compound; case; theory; remark; binding energy offset of the hafnium 4f7/2 photoemission peak from the substrate's own peak [eV]
bare monoclinic HfO2(001); "surface Hf atom (bonded to 5 O, and to 2 F of the adsorbate; 0.8 Å below the adsorbate-free surface's top heavy atom) beside intact adsorbed WF6, coverage 0.95 per nm²"; HSE06 ΔSCF on r2SCAN+rVV10 geometries; "its lab check passed, but had no case like this; the surface is metastable, as it has a lower form; at best metastable, as a reacted form is lower; a bond of the surface opens; less sure for a transition metal in a compound"; 0.30